With r2SCAN+SOC, we obtain for the (010) surface of BaPd2SnSb (space group P21/m) (9.3 Å film) (remark: doubtful) a mean density of states in a window of roughly ±0.2 eV centred on EF of 0.642 states/eV per atom.
Calculations on Ni2Cu3In5 (space group Cm) with DFT-r2SCAN yield a volume of 16.6 Å^3/atom.
With HISS, we obtain for a (001) film of RbNaCdO2 (about 7 Å thick (on the ordered crystal's own axes), with Cs for the outermost Rb) a computed bandgap energy of 3.23 eV.
With r2SCAN+SOC, we obtain for P substituting for As (P_As) (3-fold site) in MoNiAs (space group P-62m) (1 out of 9) (remark: doubtful: it includes the strain energy of another functional's geometry) a substitutional energy of -1.06 eV.
With HISS, we obtain for Ni3CuAl2 (space group P4/mmm) a mean density of states in a window of roughly ±0.2 eV centred on EF of 0.360 states/eV per atom.
With DFT (LDA), we obtain for Ge substituting for Al (4-fold site) in Ca2Al2O5 (space group Ima2) (1 in 8) a net spin magnetisation per cell of 1 μB and a max. atomic spin moment ms of 0.549 μB.
Calculations on Sb substituting for Ge (Sb_Ge) in MgYGe (space group I4/mmm) (1 out of 10) with r2SCAN+SOC yield a mean density of states in a window of roughly ±0.4 eV centred on EF of 0.301 states/eV per atom.
With HSE12, we obtain for K2NiTe2 (space group C2/m) a computed bandgap energy of 1.55 eV.
Calculations on VMn2Zn (space group P4/mmm) with DFT-r2SCAN (remark: doubtful) yield a computed bandgap energy of 0.00 eV.
Calculations on the (100) facet of Pd4CuSn (space group C2/m) (thickness t = 9.0 Å) with DFT-r2SCAN yield a computed bandgap energy of 0.00 eV.
With rVV10, we obtain for Cr2AsPS8 (space group Cm) a Voigt–Reuss–Hill shear modulus of 19.20 GPa, a Hill-averaged Young's modulus of 48.49 GPa, a maximum zone-centre phonon frequency ω_max of the modelled cell of 545.5 cm-1, a max. atomic spin moment ms of 2.684 μB, an energy relative to the composition-weighted average of CrPS4 and CrAsS4 in their C2/m forms of 3.581 meV per atom and a νH of 0.263.
With SevenNet-l3i5 (machine-learned potential), we obtain for Ti3CoSi2 (space group Pnnm) (remark: without LO-TO splitting) a highest-frequency Γ mode without LO–TO splitting of 429 cm-1.
Calculations on the (100) facet of Pt2AuGa2 (space group P4/mbm) (thickness t = 11.1 Å) with DFT-r2SCAN yield an average distance from each atom to its closest neighbor of 2.554 angstrom, a slab thickness d between the centres of the outermost atoms of 9.647 angstrom and a minimum atomic pair distance r_min of 2.482 angstrom.
With DFT-HSE06, we obtain for the (10-11) facet of La2Pd6In (space group P-3m1) (thickness t = 7.7 Å) (remark: doubtful: it includes the strain energy of another functional's geometry) a specific surface energy of 1.02 J/m^2.
With OFR2, we obtain for the (010) facet of HgZn2Se3 (space group Cc) (thickness t = 18.5 Å) an ionization potential of 5.53 eV.
With DFT-HSE06, we obtain for C substituting for N (C_N) (next to 4 Sc) in ScAlN2 (space group R3m) (1 out of 16) a computed largest eigenvalue gap in the neighborhood of the Fermi level of 2.324 eV, a computed HOMO-LUMO gap of 0.000 eV, a net spin magnetisation per cell of 1 μB and a max. atomic spin moment ms of 0.382 μB.
With rev-vdW-DF2, we obtain for Cd substituting for In (Cd_In) in LaPdIn4Ga2 (space group P4/mmm) (1 out of 16) (remark: doubtful: it includes the strain energy of another functional's geometry) a substitutional energy of -0.04 eV.
Calculations on the (110) facet of IrPtNi3Al5 (space group P4mm) (thickness t = 6.2 Å) with HSEsol (remark: doubtful: the k-mesh, or the interpolation on it, may be too coarse) yield an electron work function of 5.00 eV.
With r2SCAN+D4, we obtain for a two-dimensional crystal of Ga2S2Te (space group R-3m) (1L) an electron work function of 5.39 eV.
With DFT-r2SCAN, we obtain for a neutral Lu-on-Na antisite (site 1 of 2) in Na3LuCl6 (space group R-3) (30-atom cell) a computed largest eigenvalue gap in the neighborhood of the Fermi level of 5.646 eV and a computed HOMO-LUMO gap of 0.000 eV.
With MS1, we obtain for a two-dimensional crystal of WMo2O8 (space group P-3m1) (2-layer slab) a mean density of states in a window of roughly ±0.2 eV centred on EF of 0.253 states/eV per atom.
Calculations on the (110) facet of Ca3Pt4Ga2 (space group C2/m) (thickness t = 7.8 Å) with HSEsol yield a computed bandgap energy of 0.00 eV.
Calculations on neutral interstitial K (K_i) in KBaVF6 (space group P3m1) (27-atom cell, chemical potentials of the pure elements) with DFT-HSE06 (remark: doubtful: it includes the strain energy of another functional's geometry) yield an E_f of 2.33 eV.
With DFT-PBEsol, we obtain for the (100) facet of YPtZnAl2 (space group I4mm) (thickness t = 8.2 Å) a mean density of states in a window of roughly ±0.2 eV centred on EF of 0.604 states/eV per atom.